{"compound": "monoclinic AlCoSm2O6", "space_group": "P2_1/c, monoclinic", "method": "r2SCAN+U", "four-phonon scattering fraction for heat-carrying modes at 300 K from the Boltzmann transport equation with r2SCAN+U [%]": 4, "largest eigenvalue of κ_lat (r2SCAN+U, phonon BTE, T = 300 K) [W/m·K]": 8.20, "Λ50 (r2SCAN+U phonon BTE, 300 K) [nm]": 104.8, "orientation-averaged κph at 300 K with all elements monoisotopic (Boltzmann transport, r2SCAN with a Hubbard U correction) [W/m·K]": 7.83}
{"compound": "alpha-manganese(IV) fluoride", "system": "temperature: 300", "method": "r2SCAN+U", "four-phonon scattering fraction for heat-carrying modes at 300 K from the Boltzmann transport equation with r2SCAN+U [%]": 17, "Λ50 (r2SCAN+U phonon BTE, 300 K) [nm]": 25.9}
{"compound": "layered LiCoO2", "space_group": "R-3m", "system": "temperature: 300", "method": "r2SCAN+U", "four-phonon scattering fraction for heat-carrying modes at 300 K from the Boltzmann transport equation with r2SCAN+U [%]": 15, "Λ50 (r2SCAN+U phonon BTE, 300 K) [nm]": 29.4}